* Ru12Zn2P7 (space group P-6): DFT-r2SCAN magnetization M 0.0 μB/atom
* ZrTi (space group Pmc21): DFT-r2SCAN magnetization M 0.0 μB/atom
* Na2PuBr2Cl4 (space group C2/m): r2SCAN+rVV10 magnetization M 0.4 μB/atom
* Y5MgIn3 (space group P63/mcm): DFT-r2SCAN magnetization M 0.1 μB/atom
* Sr3Mn2PuO9 (space group C2/m): r2SCAN+U magnetization M 0.0 μB/atom
* AgMnScCl6 (space group P-31c): r2SCAN+U magnetization M 0.0 μB/atom
* Ti4Nb3Pd (space group Pmmm): DFT-r2SCAN magnetization M 0.0 μB/atom
* Sc2VAl3 (space group R-3m): DFT-r2SCAN magnetization M 0.0 μB/atom
* Ba3Ac2PuN6 (space group C2/m): DFT-r2SCAN magnetization M 0.2 μB/atom
* Fe3Pd12Pt (space group P4/mmm): DFT-r2SCAN magnetization M 0.9 μB/atom
* NaNiMnTe3 (space group P21/m): DFT-r2SCAN magnetization M 0.4 μB/atom
* NaLiPuO3 (space group P21/m): DFT-r2SCAN magnetization M 0.7 μB/atom
* Zr6PtIn (space group Pm-3): DFT-r2SCAN magnetization M 0.0 μB/atom
* FeSeO4·H2O (space group C2/c): r2SCAN+U magnetization M 0.0 μB/atom
* TlCr3Se5 (space group C2/m): DFT-r2SCAN magnetization M 0.3 μB/atom
* Y3Re2O10 (space group C2/m): DFT-r2SCAN magnetization M 0.0 μB/atom